First-principles data

Calculations on LiSr2Si3 [Fddd] with r2SCAN yield a volume per atom of 24 A^3/atom. With r2SCAN, we obtain for Y3Pd2Ge3 [Cmcm, no. 63] a density of 7.08 g/cm³, a decomposition energy (negative if stable) of 2 meV atom⁻¹, a crystal binding energy relative to isolated atoms of 5.06 eV/atom and a DOS(EF) of 0.27 per eV per atom. Calculations on Ni7PtSi8 (1-11) [P-1, no. 2] (without spin polarization) with r2SCAN yield a specific surface energy of 1.7 J m⁻². With HSE06, we obtain for Bi4HgSe7 [P-3m1] a theoretical direct gap Eg^dir of 0.75 eV and a theoretical band gap with SOC of 0.20 eV. Calculations on La2AuSi3 (111) [Fmmm, no. 69] with r2SCAN yield a specific surface energy of 1.0 J m⁻². Calculations on CaV4O10 [P-1, no. 2] with r2SCAN+U yield a density of 3.60 g/cm³ and a decomposition energy (negative if stable) of 11 meV atom⁻¹. With OFR2, we obtain for MnRu3 [P63/mmc] a theoretical bandgap energy of 0.0 eV. Calculations on CaFe2O4-type strontium yttrium oxide (010) with G0W0 from r2SCAN, with the vacuum from r2SCAN yield an IP (G0W0) of 5.87 eV and a G0W0 electron affinity of -0.19 eV. Calculations on K2Ba2Pt [P-3m1, no. 164] with r2SCAN+rVV10 yield a volume per atom of 56 A^3/atom. Calculations on TiTaSb [I4/mmm, no. 139] with LDA yield a density of 10.50 g/cm³, a decomposition energy (negative if stable) of 26 meV atom⁻¹ and a DOS(EF) of 0.59 per eV per atom. Calculations on Ni6Pt5 [P1, no. 1] with r2SCAN yield a density of 15.39 g/cm³, a decomposition energy (negative if stable) of 31 meV atom⁻¹, a crystal binding energy relative to isolated atoms of 5.21 eV/atom and a DOS(EF) of 0.73 per eV per atom. When TaBO4 (I41/amd) is measured, the density is 7.86 g/cm³ (behierite). Calculations on behierite (tantalum borate) with HSE06 yield a theoretical direct gap Eg^dir of 5.30 eV, a theoretical band gap with SOC of 5.26 eV, a density of 8.04 g/cm³ and a decomposition energy (negative if stable) of -56 meV atom⁻¹.